Simulation summary

MoS8SnW2 [#25], Sb atom occupying a W lattice site (site 1 of 2), 1 in every 4 substituted / PET-OMAD-S (machine-learned potential) (remark: doubtful: it includes the strain energy of another functional's geometry) / energy of substitution: 3.95 eV
CaRhGe2 [C2/m], Ru substituting for Rh, 1 in 8 / rev-vdW-DF2 (remark: doubtful: it includes the strain energy of another functional's geometry) / energy of substitution: 0.70 eV
Sc5Te3 [P-31m], Lu substituting for Sc (5-fold site), 1 in 30 / TM (remark: doubtful: it includes the strain energy of another functional's geometry) / energy of substitution: 0.08 eV
Ga2S3 [#109], Al atom occupying a Ga lattice site, 1 in every 16 substituted / r2SCAN / energy of substitution: -1.05 eV
FeAl2 [Fddd], Rh substituting for Fe, 1 in 16 / r²SCAN+rVV10 (remark: doubtful) / energy of substitution: -3.67 eV
GaPd6Zr [#123], In atom occupying a Pd lattice site (next to 2 Ga, 8 Pd and 2 Zr), 1 in every 24 substituted / BEEF-vdW (remark: doubtful: it includes the strain energy of another functional's geometry) / energy of substitution: 0.20 eV
GeS [#160], O atom occupying a S lattice site, 1 in every 16 substituted / LDA / energy of substitution: -0.95 eV
PdGeS3, Fe substituting for Pd in a sheet, 1 in 4 / LDA (remark: doubtful: it includes the strain energy of another functional's geometry) / energy of substitution: -0.87 eV
AlC3HfTi5 [#160], Nb atom occupying a Hf lattice site, 1 in every 4 substituted / PBEsol / energy of substitution: 0.14 eV
AsTa [#109], Cd atom occupying a Ta lattice site, 1 in every 18 substituted / rev-vdW-DF2 (remark: doubtful: it includes the strain energy of another functional's geometry) / energy of substitution: 3.24 eV
Ca2Pd4Si3Sn [#115], Ga atom occupying a Si lattice site (5-fold site), 1 in every 12 substituted / PBEsol / energy of substitution: 0.30 eV
InPd3 [#221], Bi atom occupying a Pd lattice site, 1 in every 24 substituted / TM (remark: doubtful: it includes the strain energy of another functional's geometry) / energy of substitution: -0.32 eV
Ni6SbSi [#123], Bi atom occupying a Si lattice site, 1 in every 4 substituted / PBEsol / energy of substitution: 2.98 eV
InNi4Pd [#216], Ga atom occupying an In lattice site, 1 in every 4 substituted / PET-MAD-S 1.6 (machine-learned potential) / energy of substitution: 0.35 eV
Ga4Y3Zn2 [#12], Ta atom occupying an Y lattice site (site 2 of 2), 1 in every 9 substituted / PET-OMAD-S (machine-learned potential) / energy of substitution: 2.04 eV
N4NbTa7 [#156], O atom occupying a N lattice site (site 4 of 4), 1 in every 16 substituted / HSE06 / energy of substitution: 0.02 eV
Ga3In2P2Sb3 [#8], Mg atom occupying an In lattice site (next to 2 P and 2 Sb), 1 in every 6 substituted / PET-MAD-S 1.6 (machine-learned potential) / energy of substitution: -0.37 eV
AlF5H2K2O [#63], Ge atom occupying an Al lattice site, 1 in every 4 substituted / PBEsol / energy of substitution: 6.30 eV
kaliochalcite (Cu2H3KO10S2), Li atom occupying a Cu lattice site, 1 in every 4 substituted / r2SCAN / energy of substitution: -2.36 eV
Ge3Si2Sn [#25], Ga atom occupying a Sn lattice site (site 2 of 2), 1 in every 8 substituted / HSE06 / energy of substitution: 0.05 eV
CrLaN4Zr2 [#11], P atom occupying a N lattice site (next to 1 Cr), 1 in every 16 substituted / vdW-DF-cx (remark: doubtful: it includes the strain energy of another functional's geometry) / energy of substitution: 3.21 eV
Al8CoLa2 [#65], Ga atom occupying an Al lattice site (site 3 of 3), 1 in every 24 substituted / HSE06 / energy of substitution: 0.00 eV
RhBO3 [R-3c], Pb substituting for Rh, 1 in 8 / AM05 (remark: doubtful: it includes the strain energy of another functional's geometry) / energy of substitution: 0.77 eV
stannite-type Cu2GeS4Zn, B atom occupying a Zn lattice site, 1 in every 4 substituted / r2SCAN / energy of substitution: 2.39 eV
GaIn2P2Sb [#119], Cd atom occupying an In lattice site, 1 in every 10 substituted / r2SCAN / energy of substitution: 0.46 eV
Hf2IrTa [#123], Pt atom occupying an Ir lattice site, 1 in every 8 substituted / MS-B86bl (remark: doubtful: it includes the strain energy of another functional's geometry) / energy of substitution: -0.36 eV
C3NbSi2 [#8], B atom occupying a C lattice site (next to 2 Nb and 2 Si), 1 in every 15 substituted / LDA (remark: doubtful: it includes the strain energy of another functional's geometry) / energy of substitution: 0.57 eV
SnGe4 [C2/m], Sb substituting for Sn, 1 in 6 / rSCAN (remark: doubtful: it includes the strain energy of another functional's geometry) / energy of substitution: 0.22 eV
Pt2Si4TiW [#123], Ta atom occupying a Ti lattice site, 1 in every 4 substituted / PBEsol / energy of substitution: 0.79 eV
HMnNiO3 [#36], Ag atom occupying a Mn lattice site, 1 in every 4 substituted / r2SCAN / energy of substitution: 5.15 eV
AlCl3, Sn atom occupying an Al lattice site in a sheet, 1 in every 8 substituted / r2SCAN / energy of substitution: 3.43 eV
Al2CaO4 [#11], Zr atom occupying a Ca lattice site, 1 in every 4 substituted / r2SCAN / energy of substitution: 3.28 eV